r2SCAN+rVV10 predicts that the etch step (*Si)Ge(OH)3 + H2O(g) + H2O(g) → *SiH + Ge(OH)4(g) + H2O(g) (H2O breaking the last Ge-Si back bond, with a second H2O as the proton's relay; once the site has reacted with 2 H2O) on Si0.5Ge0.5(100)-(2×1), with one H on each dimer atom (at the Ge that starts bonded to O at 1.78, O at 1.79, O at 1.80 and Si at 2.39 Å, whose 2.39 Å bond breaks, 1.22 nm² cell) (remark: not checked against measurements; one random arrangement of the alloy) has a total adsorption energy of the two co-adsorbed reactants (negative for exothermic adsorption) of -1.12 eV.

r2SCAN on r2SCAN+rVV10 geometries predicts that the reaction Si-Si + CH3OH → Si-OCH3 + H-Si of one molecule with one Si-Si bond in hydrogenated amorphous silicon, with 10% H (modelled as H12Si108) (at one 2.47 Å bond picked for a low transition state, with the attacked Si bonded to 4 Si, and the leaving Si to 4 Si at angles of 102°, 104° and 135° to the bond) (remark: barely checked against measurements; a learned potential made the glass; other bonds change too; probably about 0.2 eV too low, to judge by coupled cluster on molecules; the highest of 3 saddles; includes the molecule's move from another atom, where it may react more easily) has a barrier to reaction from the molecule's energetically most favourable state beside the bond of 0.98 eV.

r²SCAN gives rs-AlN with 16.7 cation% Ga and 16.7 cation% Gd (fully relaxed, single Al32Ga8Gd8N48 SQS) (remark: not checked against measurements) a cell length a of 4.316 Å.

HSE06 on r2SCAN geometries predicts that an O atom (bonded to 2 Ga and 2 Zn; 3.83 Å from the defect) at an O vacancy (charge +2; the missing O was bonded to 1 Ga and 2 Zn; nearest metals Zn at 1.7 Å, Ga at 2.6 Å, Zn at 3.1 Å, Zn at 3.2 Å and Ga at 3.3 Å) in amorphous Ga-Zn oxide (Ga:Zn = 1:2) (remark: such values missed their lab check; a learned potential made the glass) has an oxygen-17 quadrupolar coupling C_Q of -4.12 MHz.

r2SCAN ΔSCF on HSE06 geometries predicts that an O atom (bonded to 2 Si at 1.60 to 1.72 Å with an angle of 138°; 3.4 Å from the defect's centre; 0.1 Å into the amorphous SiO2 from the interface) at interstitial H (charge -1; 2.6 Å into the Si from the interface) in a stack of SiO2/Si(110) interface (remark: atoms' shifts narrowly missed their lab check; one small model of the interface) has an E_B(O 1s, with defect) − E_B(O 1s, same atom without defect) of -1.17 eV.

r²SCAN gives MgZnO2 (Pmc21) with Ge on 3.12% of the Mg sites (6.6×10²⁰ cm⁻³) (ordered alloy, periodic array of neutral dopants, at the undoped r2SCAN lattice, site symmetry m) (remark: not checked against measurements) an average bond length around Ge of 2.151 Å, a length of the shortest bond to germanium of 1.943 Å, a maximum nearest-neighbour distance of Ge of 2.759 Å, a Ge off-centering distance of 0.14 Å and an average first-shell distance around the replaced atom in the undoped lattice of 1.964 Å.

PBEsol on r2SCAN geometries gives one impact of a neutral 25 eV Ar atom on rearranged bare m-HfO2 (001) (perpendicular incidence, aimed 0.1 Å off the highest Hf atom, path 1.72 Å from O (at the top) and 0.10 Å from Hf (0.9 Å below the top), substrate at 0 K, at maximum force on the projectile) (remark: not checked against measurements; one trajectory, not a mean) a potential energy relative to the slab at rest and the projectile at infinity of 19.57 eV.

ωB97M(2) with measured sublimation enthalpies and rev-vdW-DF2's formation energy of the solid gives the reaction Ni(iPr-dad)2(g) + 3/4 [AlH(CH3)2]2(g) → NiAl(s) + 1/2 Al(CH3)3(g) + 4 CH3CH(CH3)NCH2(g) + 1/2 CH3CCH(g) (iPr-dad: 1,4-diisopropyl-1,4-diazabutadiene) (remark: the same calculation in ωB97M-V missed its lab check) a reaction enthalpy ΔH at T = 298 K of 1.21 eV.